Simulation summary

At the TASK on r²SCAN+rVV10 geometries level, the short-circuited Ru(0001)/Pca2_1-Hf0.5Zr0.5O2(111)/Ru(0001) heterostructure (6 cation planes thick, ordered alloy, hcp Ru strained to fit the film, abrupt single-domain model, polarization counted from cubic fluorite, with Ta in place of all the outermost cations and 1/2 O added for each outermost cation at its top interface) (remark: not checked against measurements) shows an up-minus-down polarization difference in n-type SBH, averaged over both electrodes of -0.17 eV.
At the LDA on r²SCAN+rVV10 geometries level, the short-circuited W(110)/Pca2_1-Hf0.5Zr0.5O2(001)/W(110) heterostructure (8 cation planes thick, ordered alloy, bcc W strained to fit the film, abrupt single-domain model, polarization counted from cubic fluorite, with 1/2 O removed and 1/2 N added for each outermost cation at its top interface) (remark: not checked against measurements) shows an up-minus-down polarization difference in n-type SBH, averaged over both electrodes of -0.36 eV and a [E(P↑) − E(P↓)]/A of 0.04 J/m².